DFT results

- orthorhombic Ag1 V5 (Cmmm): DFT (PBEsol) polycrystalline longitudinal elastic wave velocity vl 6.096 km/s, S-wave velocity of the polycrystalline material 3.033 km/s, ΘD (elastic) 425.0 K
- rhombohedral As1 Be1 Cs2 P1 Rb2 (R3m), +2.25% equibiaxial strain in (0001): DFT (r2SCAN) (remark: without LO-TO splitting) top zone-centre optical mode 823 cm^-1